* ZrNbN2 [Pbcm]: r2SCAN mean Bader basin volume (Zr) 11.3 Å³, mean Bader basin volume (Nb) 12.2 Å³, mean Bader basin volume (N) 10.9 Å³